transition-state theory on optB88-vdW//r2SCAN+rVV10 run on amorphous SiO2 with 4.1 OH per nm², reaction Mo(CO)6 → Mo(CO)5* + CO at a full inhibitor layer of acetic acid (bound by AcOH + OH* → C2H3O2* + H2O; 3.4 per nm²), 1.45 nm² cell, gas at 10 Pa (remark: not checked against measurements; one patch of a glass that a learned potential made; the slab has a lower form; with estimated vibrations) finished: log10 of the net turnover frequency in s⁻¹ at 150 °C, neglecting competing reactions = -7.5, log10 of the net turnover frequency in s⁻¹ at 250 °C, neglecting competing reactions = -6.1, log10 of the net turnover frequency in s⁻¹ at 350 °C, neglecting competing reactions = -5.1